Simulation summary

crystal; space group; case; functional; remark; result
polar orthorhombic (Pca21) HfO2 with B on 12.5% of the cation sites and compensating vacancies on 3.12% of the O sites; -; stress-free, one quasi-random Hf28B4O62 cell; PBEsol; not checked against measurements; "bulk modulus K (VRH) 170 GPa; Hill average of the shear modulus, μH 79 GPa"
F-43m GaAs containing 6.9×10²⁰ cm⁻³ of N_As defects (3.12% of As sites); -; without spin-orbit coupling, periodic arrangement of neutral dopant atoms, undoped bulk r2SCAN cell dimensions; LAK on r²SCAN geometries; not checked against measurements; conduction band energy at the L point with respect to the CBM in the pristine host 0.269 eV
sellaite (MgF2); -; Sn-for-Mg substitution (Sn_Mg); r²SCAN with HSE06 band edges; the host's gap may be too narrow; "ε(0/-) − Ev 9.04 eV; Ec − ε(0/-) 0.43 eV"
monoclinic ZrO2; P2_1/c; Ge-Cl pair (Ge_Zr–Cl_O), charge +1, on the O site with 3 Zr at 2.05 to 2.16 Å, atom: Cl with 1 Ge at 2.32 Å, 2 Zr at 2.50 to 2.53 Å and 8 O at 2.70 to 2.99 Å, part of the defect; PBEsol ΔSCF on r²SCAN geometries; such values missed their lab check, which had only other elements; Cl 2p BE shift referenced to the chlorine-on-oxygen defect with charge +1 -0.10 eV
two-atom system of uncharged He and La in free space; -; lowest-energy state found, with respect to the isolated atoms; scalar-relativistic ωB97M-V; not checked against measurements; "interatomic potential at 2.4 Å 0.239 eV; interatomic potential at 2.6 Å 0.183 eV; interatomic potential at 2.8 Å 0.147 eV; interatomic potential at 3 Å 0.115 eV; interatomic potential at 3.25 Å 0.079 eV"
Si2=N• dangling bond near the Si3N4/polar Al0.25Ga0.75N interfaces; -; 3.3 Å into the amorphous Si3N4 from interface 2, the N face, (000-1), of Al0.25Ga0.75N against Si3N4, total charge 0, reaction: N• + H2 → N-H + H; r²SCAN+rVV10; "one path at one site in one model; the released atom ends up bonded, not free; the reactants have a lower arrangement; not checked against measurements"; initial-state energy relative to the isolated neutral dangling bond and gas-phase H2 0.47 eV
HCO adsorbed on Rh(111); -; -; optB88-vdW//rev-vdW-DF2; "the same calculation in rev-vdW-DF2 missed its lab check; some starts fell apart, so it may be short-lived"; E_f [CH4(g)/H2O(g)/H2(g) reference] 1.18 eV
YAG (Y3Al5O12); -; Mg interstitial (Mg_i); r²SCAN with HSE06 band edges; "a lower state may be missing; a further charge may be stable"; "q_max (stable charge states) 2 e; q_min (lowest stable charge state) 1 e"
amorphous SiO2 surface with an OH density of 4.1 nm⁻²; -; "reaction O-H* + Hf(MeCp)2Me(OMe) → O-Hf(MeCp)2Me* + MeOH (Hf(MeCp)2Me(OMe) = methoxo(methyl)bis(methylcyclopentadienyl)hafnium) at a full inhibitor layer of (dimethylamino)trimethylsilane (bound by SiMe3(NMe2) + H* → SiC3H9* + C2H7N; 2.8 per nm²), less one molecule per cell,, 1.45 nm² supercell"; HSE06-D3(BJ)//r²SCAN+rVV10; "not checked against measurements; one patch of a glass that a learned potential made; the slab has a lower form"; energy change of reaction from isolated reactants to adsorbed products -0.41 eV
fluorinated wurtzite ZnO(10-10), with 11.9 F per nm²; -; "band of the symmetric Zn-F stretch of F bonded to two Zn (mixed with the skeletal bend at Zn bonded to two F and two O; 4 modes per cell), cell area 1.3 nm²"; r²SCAN+rVV10; -; "bond length averaged over the stretching bonds 1.940 angstrom; axial component of the bond's Cartesian interatomic force constant 7.4 eV/Å²; weight of the assigned motion in the band 49 %"
a-InGaZnO (In:Ga:Zn = 1:1:2); -; Ga atom (bonded to 4 O at 1.82 to 1.87 Å) (the lower in coupling of 2 such), defect-free, melt-quenched sample 6; LAK on r²SCAN geometries; "such values missed their lab check; a learned potential made the glass"; quadrupole interaction constant C_Q of the ⁷¹Ga nucleus -6.1 MHz
dissociation step *SiH3N(CH3)2 → *N(CH3)2 + *SiH3 on the (321) facet of Mo; -; -; optB88-vdW//rev-vdW-DF2; "the same calculation in rev-vdW-DF2 missed its lab check; it probably has a faster way to split"; "activation barrier relative to the adsorbed reactant 0.22 eV; ETS − E(gas-phase reactant) -2.57 eV"
gaseous Ru(CO)3(tBu-dad); -; name: tricarbonyl(1,4-di-tert-butyl-1,4-diazabutadiene)ruthenium; B2GP-PLYP-D3(BJ)//ωB97X-D3(BJ); "not checked against measurements; spin-contaminated"; "vertical ionisation energy (VIE) 6.12 eV; adiabatic ionization potential 5.98 eV; electron affinity (vertical) 1.06 eV; EA_adiab 1.57 eV"
barium-doped ZrO2, monoclinic P21/c polymorph, 6.25% cation-site substitution, 3.12% of O sites vacant as compensation; -; σ = 0, single SQS configuration, Zr30Ba2O62; HSE06; not checked against measurements; theoretical band gap (counting any defect levels) 5.28 eV
Al/Zr-terminated D023 Al3Zr(110) with a flat, clean surface; -; primitive surface cell; LAK + Boltzmann transport; the same calculation in r2SCAN missed its lab check on pure metals; "degree of diffuse electron scattering, 1 - p (0 when purely specular) 0.364; surface-scattering contribution to the resistivity–thickness product per surface, thick-film limit, averaged over current directions 17.98 μΩ cm nm; (ρ − ρ_bulk)·d per surface of a thick film, current parallel to [1-10] 14.48 μΩ cm nm; (ρ − ρ_bulk)·d per surface of a thick film, current parallel to [001] 21.71 μΩ cm nm; drift-momentum loss fraction 1 − p on electron scattering, as calculated before relaxation (specular = 0) 0.305; thickness-normalized surface resistivity contribution, Δρ·t per surface, thick film, hypothetical perfectly diffuse surface 49.38 μΩ cm nm"
SiClF3* → SiClF2* + F* on the Si-terminated TaSi2(10-12) surface; -; -; r²SCAN+rVV10//rev-vdW-DF2; not checked against measurements; reaction energy relative to isolated adsorbed species, without coadsorbate interactions -0.23 eV
Al(N(CH3)2)2(dmap) adsorbed on Al/Ni-terminated NiAl(110); -; dmap: 1-dimethylamino-2-propoxide; RPBE//rev-vdW-DF2; the same calculation in rev-vdW-DF2 missed its lab check; "energy of adsorption (negative = exothermic) -0.25 eV; formation energy with Al(s), CH4(g), H2O(g), NH3(g) and H2(g) as reference species 8.67 eV"
SiH2I2 adsorbed on Si-terminated PtSi(011) (axes b < a < c) precovered with 6.3 Cl per nm²; -; surface cell area 1.58 nm²; optB88-vdW//rev-vdW-DF2; "the same calculation in rev-vdW-DF2 missed its lab check on clean surfaces; the surface itself rearranges; it binds differently on the clean surface"; E_ads − E_ads(clean surface), positive if weaker 0.19 eV
reaction Ti(N(CH3)2)Cl2* → Ti(N(CH3)2)Cl* + Cl* on N/Ti-terminated TiN(100); -; -; optB88-vdW//rev-vdW-DF2; the same calculation in rev-vdW-DF2 missed its lab check; activation barrier relative to the adsorbed reactant 0.97 eV
two-atom system of uncharged Zn and Hf in free space; -; lowest-energy state found, with respect to the isolated atoms; scalar-relativistic MP2; not checked against measurements; interatomic potential at 0.9 Å 250.5 eV
rutile TiO2 with 1 Ti replaced by Ge in a supercell of 8 formula units; -; (110) film coherently strained to IrO2, space group Cm, ideal rutile axes with a ≤ b, single domain, constant strain, T = 0 K; PBEsol; "the same calculation in r2SCAN+rVV10 missed its lab check; for one orientation of the dopants; the cell is polar, so this may be a frozen ferroelectric's response; undoped rutile TiO2 comes out much too soft"; "minimum principal static relative permittivity 108; principal static dielectric constant ε2 (ε1 ≤ ε2 ≤ ε3) 109; static relative permittivity εr (maximum principal value) 148"
neutral hydrolysis of the Si–N bond in SiH2(NH2)-NHSiH3 (a cluster model of H-rich nitride or polysilazane) in aqueous solution; -; microsolvated by 3 additional waters, in pure water, associative channel; DLPNO-CCSD(T)/CBS//B3LYP-D4 plus ωB97M-V/SMD solvation; this method missed its lab check; G_rel of the product complex (25 °C, reference: infinitely separated reactants) -33.4 kJ mol⁻¹
additional O atom in a-Ru37Ta37N26; -; averaged over structural models, ZPE neglected; PBEsol on rescaled r²SCAN geometries; "not checked against measurements; a learned potential made the glass"; solution energy E_sol at the lowest-energy site (per atom, referenced to triplet O2 gas) -3.31 eV
amorphous-phase HfSiO4; -; reaction Hf-O + H2 → Hf-H + H-O of one molecule with one Hf-O bond, for a single typical 2.24 Å bond, target Hf 6-fold coordinated by O, leaving O attached to 1 Si and 2 Hf at 104° and 127° to the bond; r²SCAN+rVV10; "a learned potential made the glass; other bonds change too; the attacked bond doesn't fully break"; ZPE(products) − ZPE(free reactant molecule) − ZPE(empty glass) 0.25 eV
layered hexagonal GaN, held flat; -; coherent with the wurtzite (0001) plane under -1% biaxial strain; HSE06 on r²SCAN+rVV10 geometries; this method missed its lab check; theoretical band gap 3.55 eV
interstitial O in amorphous InGaZnO4; -; at a site where it rests at charge 0 as a peroxide ion, with O bonded to Ga at 1.99 Å, Zn at 2.06 Å, In at 2.30 Å, and O bonded to Zn at 1.99 Å, Zn at 2.20 Å; r²SCAN; "a learned potential made the glass; not checked against measurements, and a related check on crystals missed; a single hole may be bound too weakly; one site in one model; the holes would rather be in the valence band"; "Ec − ε(0/-) 1.35 eV; ε(0/-) − Ev -0.09 eV"
reaction ZnH(SH)(g) + e⁻ → Zn(SH)⁺(g) + H(g) + 2e⁻; -; -; B2GP-PLYP-D3(BJ)//ωB97X-D3(BJ); not checked against measurements; thermodynamic threshold (T = 0 K) 11.36 eV
superlattice built from repeated rutile TiO2/ZrO2 (001) bilayers; -; 1 and 3 cation planes in turn, stress-free, space group Cmmm, the ideal rutile cell's axes a ≤ b; LDA; not checked against measurements; "a-axis lattice constant 4.748 angstrom; lattice parameter b 4.748 angstrom; unit cell parameter c 3.154 angstrom; V/Z 35.55 Å^3; largest cell-angle deviation Δθ_max from 90° 0.1 degrees"
Pt(111)/w-Al0.67Sc0.33N(0001)/Pt(111) capacitor in short circuit; -; 8 cation planes thick, ordered alloy with zigzag chains of the rarer cation, at -2% biaxial strain, fcc Pt strained to fit the film, abrupt single-domain model, at the interface that the polarization points toward; r²SCAN+rVV10; not checked against measurements; "areal density of Al(film)–Pt(electrode) contacts 7.5 per nm²; min. contact length (film Al to electrode Pt) 2.52 angstrom; avg. contact length, film Al to electrode Pt 2.53 angstrom; areal density of Sc(film)–Pt(electrode) contacts 15.1 per nm²; min. contact length (film Sc to electrode Pt) 2.70 angstrom; avg. contact length, film Sc to electrode Pt 3.08 angstrom"
amorphous In-Ga oxide (In:Ga = 3:1); -; "In atom (bonded to 4 O and 2 H; to 5 O without the defect; 1.91 Å from the defect) at an O vacancy holding two H (charge 0; as two H on metals; the missing O was bonded to 3 In; nearest metals In at 1.9 Å, In at 2.1 Å, In at 2.1 Å, In at 3.7 Å and In at 3.7 Å)"; r²SCAN; "such values missed their lab check, which had only other elements; a learned potential made the glass"; "¹¹⁵In C_Q -276 MHz; η (EFG) 0.84"
gas-phase dissociation Sn(hmds)2 → Sn(hmds) + hmds; -; hmds: bis(trimethylsilyl)amido; PBE0-D3(BJ)//ωB97X-D3(BJ); not checked against measurements; D_0 3.27 eV
(2×2)-O_hcp/Ru(0001) at θ_O = 0.25; -; "C atom (bonded to 3 H and C; one of 2 alike) of intact adsorbed Ru(EtCp)2, surface coverage 0.99 nm⁻²"; RPBE ΔSCF on r²SCAN+rVV10 geometries; "its lab check passed, but had no case like this; the hole is probably overscreened in this small cell"; C 1s core-level binding energy relative to EF (calibrated against one experimental peak) 284.95 eV